Computed values

| Compound | Symmetry | Method | Mean atomic volume [A^3/atom] |
|---|---|---|---|
| FeNiRhIr | Pmm2 | r²SCAN | 12.8 |
| Sr2Zn4In3Al | P-4m2 | r²SCAN | 23.0 |
| Y3In3Al2 | Cmcm | r²SCAN | 24.5 |
| PtSbP | P213 | r²SCAN | 19.1 |
| RbRh4O8 | C2/m | r²SCAN | 12.0 |
| Sc3Ni2Ga7 | Cmmm | r²SCAN | 16.6 |
| Ba2CuPuO6 | I4/m | r2SCAN+U | 14.5 |
| Y8PTe4Se3 | R-3m | r2SCAN+rVV10 | 26.2 |
| Ti2VAu | P4/mmm | r²SCAN | 16.1 |
| Mn2Ni5Ge | Pbam | r²SCAN | 11.6 |
| Cs2NaIrF6 | R-3m | r²SCAN | 17.5 |
| Sc4RuAl | C2/c | r²SCAN | 21.8 |
| RbSbO(OH)4 | P-1 | r²SCAN | 11.5 |
| SrCo4Ge6 | I-42m | r²SCAN | 15.5 |
| C17H13NO3 | P-1 | r2SCAN+rVV10 | 9.4 |
| Pt7Al | Fm-3m | r²SCAN | 15.1 |
| La8Co3Au2 | C2/m | r²SCAN | 31.2 |
| BiAuSeS | R3m | r2SCAN+rVV10 | 29.8 |
| CaNi2Al3 | P6/mmm | r²SCAN | 15.9 |
| RbMnBr4 | C2/c | r2SCAN+U+rVV10 | 29.8 |
| Zr4FeCu3 | P4/mmm | r²SCAN | 17.2 |
| FrInBr3 | P-3 | r2SCAN+rVV10 | 40.2 |
| BaPdAu2In4 | R-3m | r²SCAN | 25.4 |
| SrMg7Zn5 | Imm2 | r²SCAN | 19.9 |